DFT results

Task: estimate the DFT (r2SCAN) result for a sheet of MnGeS4 (C2/m) (2 layers).
Answer: net magnetic moment 0.5 μB per atom